DFT results

transition-state theory on r2SCAN+rVV10 gives an individual molybdenum atom adsorbed on the (111) surface of aluminum under an equibiaxial compressive strain of 3% (remark: not checked against measurements; the adatom is metastable, as it's lower once it enters or rearranges the surface; functionals disagree on its spin; the prefactor is assumed, and may be tenfold off) a rate per path of the adatom exchange mechanism with a surface-layer atom at 25 °C of 0.24 s⁻¹, a rate per path of the adatom exchange mechanism with a surface-layer atom at 100 °C of 150 s⁻¹, a rate per path of the adatom exchange mechanism with a surface-layer atom at 250 °C of 250000 s⁻¹ and a rate per path of the adatom exchange mechanism with a surface-layer atom at 400 °C of 1.6e+07 s⁻¹.

transition-state theory on RPBE with PBEsol's prefactor predicts that a single tungsten adatom on Mo(110) whose surface layer is a quarter Mn (remark: not checked against measurements; the added element's arrangement is assumed; the prefactor is assumed, and may be tenfold off) has a rate per path of the adatom exchange mechanism with a surface-layer atom at 25 °C of 1.5e-17 s⁻¹, a rate per path of the adatom exchange mechanism with a surface-layer atom at 100 °C of 1.1e-11 s⁻¹, a rate per path of the adatom exchange mechanism with a surface-layer atom at 250 °C of 5.2e-05 s⁻¹ and a rate per path of the adatom exchange mechanism with a surface-layer atom at 400 °C of 0.26 s⁻¹.